DFT results

Calculations on a (100) slab of NaCdSb (No. 62) with r2SCAN meta-GGA yield an ionization energy of 2.9 eV.
With r2SCAN+U with independent particles and G0W0's gap, at long wavelengths, we obtain for inverse trirutile Cr2MoO6 (gap: G0W0, wavelength: 589, thickness: 500) a long-wavelength refractive index (IPA) of 2.87 and an independent-particle birefringence Δn in the long-wavelength limit of 0.130.
Calculations on a (041) slab of scandium digermanide (No. 63) with r2SCAN meta-GGA yield a surface energy of 1.2 J m-2.
Calculations on a (211) slab of BeAl2Se4 (No. 227) with DFT (PBEsol) yield a surface energy of 0.4 J m-2.
With r2SCAN meta-GGA, we obtain for ReRuOs (No. 63) an attenuation length at a wavelength of 30.4 nm from time-dependent DFT of 23.9 nm, an attenuation length at a wavelength of 58.4 nm from time-dependent DFT of 3.7 nm, a 30.4 nm reflectivity calculated with time-dependent DFT of 0.85 % and a 58.4 nm reflectivity calculated with time-dependent DFT of 42.4 %.
Calculations on ScInSe3 (No. 70) with HSE06 hybrid DFT yield a formation enthalpy of -1.2 eV/atom.
Calculations on the (101) surface of NaIn2S3 (Immm) with r2SCAN+rVV10 yield a surface energy of 0.4 J m-2.
With r2SCAN meta-GGA, we obtain for a (01-12) slab of TlBa2NbO6 (No. 166) an ionization energy of 4.4 eV.
With full matrix elements in PBEsol, on HSE06's bands, we obtain for MoO3 (Ama2) (carriers: holes) a mobility of holes computed using the full matrix elements of 8 cm²/(V s).
Calculations on BaCuO2 (Cmcm) with r2SCAN+U yield a maximum zone-center phonon frequency without the nonanalytic correction of 572 cm⁻¹, a ratio of strongest-line to total infrared intensity (I_max/I_tot) of 27 %, a band strength A of the most intense infrared absorption of 615 km/mol per formula unit and a ΣI_IR/V (all modes) of 33.91 km/mol per Å³.
Calculations on Ge5As4P25 (C2) with an independent-particle absorption spectrum (r2SCAN+rVV10, shifted to HSE06's gap) yield a computed optical absorption edge minus bandgap of 0.05 eV, an optical anisotropy Δn (589 nm) of 0.370 and a refractive index n (λ = 589 nm) of 3.62.
With AMSET without the carriers' screening of phonons (r2SCAN's bands fitted to HSE06's, with spin-orbit coupling), we obtain for thallium bismuth ditelluride (No. 160) (temperature: 300, bands: hse06, carriers: holes, doping: 19) a Seebeck coefficient calculated with AMSET at 300 K and a hole concentration of 10¹⁹ cm⁻³ of 115 uV/K, a maximum p-type power factor at 300 K from AMSET of 15.1 μW/(cm K²), a doping-optimised p-type AMSET power factor along the most favourable axis at 300 K of 16.2 μW/(cm K²), a thermoelectric power factor (PF) anisotropy ratio, best/worst axis, with hole doping optimized for the best axis (AMSET, T = 300 K) of 1.2 and a p-type zT_max at 300 K for an assumed κ_lat of 0.24.
With r2SCAN meta-GGA, we obtain for LiTi2Ru (No. 225) an average volume per atom of 15 A^3/atom.
With r2SCAN+rVV10, we obtain for Ag2Hg5GeS8 (Cm) a density ρ of 6.71 g/cm^3 and a crystal binding energy relative to isolated atoms of 2.62 eV/atom.
Calculations on AgScSe2 (No. 156) (temperature: 300) with Boltzmann equation in r2SCAN yield an average phonon linewidth-to-frequency ratio at 300 K from the Boltzmann transport equation with r2SCAN of 27.50 %.
Calculations on Li6GeSbS2 (I4/mmm) with vdW-DF3-opt2 yield an average volume per atom of 17 A^3/atom.